At the PBEsol ΔSCF on HSE06 geometries level, a Si atom (bonded to 4 Si at 2.35 to 2.36 Å; 6.4 Å into the Si from the Si/SiO2 interface at the channel's upper face) in a stack of (110) silicon with HfO₂ over an interlayer of SiO₂ (remark: atoms' shifts narrowly missed their lab check; one small model of the interface; the frozen core made Si's shifts 12% too large in test molecules) shows a Si 2p core-electron binding energy shift (ΔCEBE), with the average inside the silicon set to zero of 0.00 eV, an initial-state component of the Si 2p chemical shift from the mean peak position inside the silicon of 0.00 eV and a core-hole screening contribution to the Si 2p shift with respect to the average line inside the elemental silicon of 0.00 eV.
At the PBE0-D3(BJ)//ωB97X-D3(BJ) level, the ligand-exchange pathway from WCl₆ + SiH(CH₃)₃ to WHCl₅ + SiCl(CH₃)₃ in the gas phase (remark: not checked against measurements; part of the path wasn't followed, so the barrier may be higher) shows a H(TS) − H(separated reactants) at 298 K on the singlet (S = 0) surface of 49.9 kJ mol⁻¹.
According to r²SCAN + T-matrix and Boltzmann transport, Si on Zn's site in ZnInGaO4 (space group R3m) (ordered model, charge +2, no free-carrier scattering, 1e20 defects/cm³) (remark: this method missed its lab check on dopants that give free carriers; the real, disordered material conducts heat much less well) has an average inverse relaxation time for phonon-defect scattering at 0.5 THz (mass term only) of 0.0016 ns⁻¹, an average inverse relaxation time for phonon-defect scattering at 1 THz (mass term only) of 0.027 ns⁻¹, an average inverse relaxation time for phonon-defect scattering at 1.5 THz (mass term only) of 0.14 ns⁻¹, an average inverse relaxation time for phonon-defect scattering at 2 THz (mass term only) of 0.52 ns⁻¹, an average inverse relaxation time for phonon-defect scattering at 3 THz (mass term only) of 6.2 ns⁻¹ and an average inverse relaxation time for phonon-defect scattering at 4 THz (mass term only) of 17 ns⁻¹.
At the DFT-PBEsol level, Cl randomly substituted for N in TaN (tantalum nitride) (space group P6̄m2, No. 187) (5.9 per 100 lattice sites, or 12% of the N sites) shows a root-mean-square displacement of atoms from their ideal lattice positions of 0.09 Å and a largest principal strain against the perfect crystal at equal volume (in any cell, uncertain by up to 2 points) of 0.4 %.
According to r²SCAN+rVV10, t-phase (P42/nmc) HfO₂ with Mo dopants on 6.25% and compensating vacancies on 3.12% of the cation sublattice (stress-free, one quasi-random Hf29Mo2O64 cell) (remark: the tetragonal cell is distorted, and is tetragonal only on average) has a mass density of 9.986 g/cm³ and an ω_eff of the polar phonons of 221 cm⁻¹.
According to r²SCAN-D4//ωB97X-D3(BJ), the gas-phase ion-pair process e⁻ + Si(NH₂)₂ → Si(NH₂)⁺ + NH₂⁻ + e⁻ (remark: not checked against measurements) has a thermodynamic threshold (T = 0 K) of 10.55 eV.
According to optB88-vdW//r²SCAN+rVV10, (cyclopentadienyl)tris(dimethylamido)hafnium adsorbed on clean (001) surface of C54-TiSi₂ (1.57 nm² cell) (remark: not checked against measurements; the adsorbed molecule has a nearly broken bond; the slab has a lower form) has an adsorption energy for molecular (undissociated) adsorption, negative if favourable of -2.26 eV.
At the transition-state theory on r²SCAN+rVV10 level, the reaction O-[C3H9Si]* + Ru(EtCp)2 → O-Ru(EtCp)* + [C3H9Si]EtCp (Ru(EtCp)2 = bis(ethylcyclopentadienyl)ruthenium) at a full inhibitor layer of (dimethylamino)trimethylsilane (bound by SiMe3(NMe2) + H* → SiC3H9* + C2H7N; 2.0 per nm²) on β-Si₃N₄(0001) with 6.0 × 10¹⁴ cm⁻² OH and 6.0 × 10¹⁴ cm⁻² NH (1.50 nm² cell, gas at 10 Pa) (remark: not checked against measurements; from a constrained structure, not a true saddle; the final products' energy is unknown; the slab has a lower form; with estimated vibrations) shows a log10 of the net turnover frequency in s⁻¹ at 150 °C, neglecting competing reactions of -58.3, a log10 of the net turnover frequency in s⁻¹ at 250 °C, neglecting competing reactions of -47.4 and a log10 of the net turnover frequency in s⁻¹ at 350 °C, neglecting competing reactions of -39.9.
At the RPBE on rescaled r²SCAN geometries level, a free-standing 0.75 nm thick (100) film of RuAl (space group Pm-3m) (5 atomic layers, both faces Al-terminated, with 5.6 H atoms/nm² adsorbed in an ordered layer on the top face) shows a N(EF) per atom of the conductor of 0.362 states/(eV atom).
At the HSE06-D3(BJ)//r²SCAN+rVV10 level, the etch step (*Ge)2(*SiH)GeH + HF(g) → (*Ge)(*SiH)GeHF + *GeH (HF breaking the Ge-Ge back bond) on Si₀.₅Ge₀.₅(100)-(2×1) surface, each dimer atom capped by one H (1.22 nm² cell) (remark: not checked against measurements; one random arrangement of the alloy) shows an E_ads of the reactant prior to reaction (more negative = stronger binding) of -0.18 eV and an E(product) − E(separated reactants) of 0.49 eV.
According to rev-vdW-DF2, CH₂CC* -> CHCC* + H* on δ-Ni₂Si(100) with Ni termination, in the b < a < c setting (remark: not checked against measurements) has an energy of reaction with all species adsorbed separately of 0.40 eV.
At the B2GP-PLYP-D3(BJ)//ωB97X-D3(BJ) level, the gas-phase ion-pair formation e⁻ + RuCpMe(CO)2 → RuCpMe(CO)⁻ + CO⁺ + e⁻ (remark: not checked against measurements) shows a thermodynamic threshold (T = 0 K) of 14.96 eV.